PbBrCl3 (P-1, triclinic) by HSE06 hybrid DFT -> computed smallest direct band-gap energy Eg,dir 3.24 eV
ScGe2F7 (C2) by HSE06 hybrid DFT -> computed smallest direct band-gap energy Eg,dir 6.12 eV
Li3Br2Cl (Cmc21, orthorhombic) by HSE06 hybrid DFT -> computed smallest direct band-gap energy Eg,dir 6.45 eV
α-cesium chloride by HSE06 hybrid DFT -> computed smallest direct band-gap energy Eg,dir 6.66 eV [experiment: band gap = 8.3 eV (CsCl type, mostly low-temperature values)]